First-principles data

formula	space group	method	remark	result
ZrCl4	No. 29	HSE06	-	calculated band gap 4.85 eV
Ti4FeB7	No. 25	r2SCAN	the magnetic order is undecided	largest atomic moment 1.54 μB; magnetisation 0.00 T; size of the spin polarisation at Fermi level 0.0 %; lead of parallel spins over the best other order -2 meV per magnetic atom
B6S	Pmna	r2SCAN	-	density 2.55 g/cm³; energy above competing phases -113 meV/atom; cohesive energy 6.01 eV/atom
SrS2	No. 140	r2SCAN	-	formation energy -1.62 eV per atom